First-principles data

AM05 gives Ba<sub>2</sub>TiNbO<sub>6</sub> [#123] a D(E) averaged from about 0.2 eV below to about 0.2 eV above E<sub>F</sub> of 0.202 states/eV per atom.
HSE06 gives V5RuGe2 [P-4m2] (-2.4% uniaxial strain along [100], other dimensions held) a D(E) averaged from about 0.2 eV below to about 0.2 eV above E<sub>F</sub> of 0.371 states/eV per atom, an energy difference ΔE with respect to the unstrained lattice of 10.21 meV atom⁻¹ and a uniaxial stress (tension positive) of -10.94 GPa.